formula, space group, case, functional, lattice constant a [Å], lattice constant c [Å], density [g/cm³], mean distance to the nearest neighbour [Å], shortest distance from Mg to its first shell of neighbours [Å], longest distance from Mg to its first shell of neighbours [Å]
Ge1 Mg1 Se3 Zn1, P3m1, at a pressure of 0.5 GPa, HSE06, 3.874, 9.444, 5.401, 2.715, 2.731, 2.734